Task: estimate the PET-OMat-S+D3(BJ) (machine-learned potential) result for Ba₃S₄SrTe₄Zr₂ (space group Amm2).
Answer: shear modulus (Hill average) 21.14 GPa, Young's modulus (Hill average) 55.32 GPa, highest zone-centre vibration of the computed cell 426.4 cm⁻¹, energy of mixing from Ba2ZrS2Te2 and Sr2ZrS2Te2 in the I4/mmm structure 3.060 meV/atom, Poisson's ratio (Hill average) 0.308 and longitudinal speed of sound in a polycrystal 3.851 km/s

Task: estimate the PET-OMAD-S (machine-learned potential) result for BaGeTe₃ (space group P1̄).
Answer: shear modulus (Hill average) 6.23 GPa, Young's modulus (Hill average) 16.66 GPa, highest zone-centre vibration of the computed cell 227.9 cm⁻¹, Poisson's ratio (Hill average) 0.338, longitudinal speed of sound in a polycrystal 2.150 km/s and transverse speed of sound in a polycrystal 1.063 km/s

Task: estimate the PET-OMat-S (machine-learned potential) result for Fe2RhAu (space group I4/mmm).
Answer: shear modulus (Hill average) 76.98 GPa, Young's modulus (Hill average) 196.9 GPa, elastic constant C11 207.2 GPa, elastic constant C12 121.2 GPa, elastic constant C13 108.4 GPa and elastic constant C33 248.8 GPa

Task: estimate the DFT (PBEsol) result for AlGa₂O₆Sc (space group C2/c).
Answer: shear modulus (Hill average) 77.28 GPa, Young's modulus (Hill average) 202.1 GPa and Poisson's ratio (Hill average) 0.307

Task: estimate the EAM (force field) result for Fe₃Ni₄ (space group Immm).
Answer: shear modulus (Hill average) 114.0 GPa, Young's modulus (Hill average) 296.9 GPa, Poisson's ratio (Hill average) 0.303, longitudinal speed of sound in a polycrystal 6.641 km/s, transverse speed of sound in a polycrystal 3.533 km/s and elastic Debye temperature 537.5 K

Q: What does HSE06 hybrid DFT give for Hf2SiGeO8 (space group I-4m2)?
A: The shear modulus (Hill average) is 106.8 GPa, the Young's modulus (Hill average) is 278.0 GPa, the elastic constant C11 is 424.8 GPa, the elastic constant C12 is 81.32 GPa, the elastic constant C13 is 154.2 GPa and the elastic constant C33 is 493.4 GPa.

Task: estimate the PET-MAD-S 1.6 (machine-learned potential) result for Cd4HgSeTe4 (space group P1).
Answer: shear modulus (Hill average) 12.88 GPa, Young's modulus (Hill average) 34.84 GPa, highest zone-centre vibration of the computed cell 167.7 cm⁻¹, energy of mixing from Cd5SeTe4 and Hg5SeTe4 in the I-4 structure 2.414 meV/atom, Poisson's ratio (Hill average) 0.353 and longitudinal speed of sound in a polycrystal 3.056 km/s

Task: estimate the PET-MAD-S 1.6 (machine-learned potential) result for Ag₃CuS₈Sb₄ (space group Pm).
Answer: shear modulus (Hill average) 12.61 GPa, Young's modulus (Hill average) 33.84 GPa, highest zone-centre vibration of the computed cell 329.7 cm⁻¹, energy of mixing from CuSbS2 and AgSbS2 in the Pnma structure 3.492 meV/atom, Poisson's ratio (Hill average) 0.341 and longitudinal speed of sound in a polycrystal 3.214 km/s

Task: estimate the SevenNet-0 (machine-learned potential) result for CuGeTi (space group I4/mmm).
Answer: shear modulus (Hill average) 28.62 GPa, Young's modulus (Hill average) 78.90 GPa, elastic constant C11 146.3 GPa, elastic constant C12 110.4 GPa, elastic constant C13 75.55 GPa and elastic constant C33 161.0 GPa

Q: What does DFT (PBEsol) give for LaLu₃O₆ (space group Cm)?
A: The shear modulus (Hill average) is 53.29 GPa, the Young's modulus (Hill average) is 141.8 GPa, the energy of mixing from Lu2O3 and La2O3 in the P-3m1 structure is 19.87 meV/atom, the Poisson's ratio (Hill average) is 0.330, the longitudinal speed of sound in a polycrystal is 4.751 km/s and the transverse speed of sound in a polycrystal is 2.392 km/s.

Task: estimate the MACE-MPA-0 (machine-learned potential) result for Al₂BGa₂InP₆ (space group Cm).
Answer: shear modulus (Hill average) 39.20 GPa, Young's modulus (Hill average) 101.7 GPa, highest zone-centre vibration of the computed cell 490.4 cm⁻¹, energy of mixing from InGa4BP6 and InAl4BP6 in the Cm structure 0.124 meV/atom, Poisson's ratio (Hill average) 0.296 and Vickers hardness (empirical estimate) 5.920 GPa

Task: estimate the DFT (PBEsol) result for Bi₄MgSr₂Zn (space group I4̄m2).
Answer: shear modulus (Hill average) 24.30 GPa, Young's modulus (Hill average) 59.62 GPa, elastic constant C11 81.93 GPa, elastic constant C12 33.79 GPa, elastic constant C13 19.84 GPa and elastic constant C33 41.46 GPa